Simulation summary

compound & symmetry & theory & calculated energy band gap [eV] \\
\hline
BaAuZn2Sn & I4mm & HSE06 hybrid DFT & 0.00 \\
Rb$_2$YScS$_4$ & No. 164 & HSE06 hybrid DFT & 3.04 \\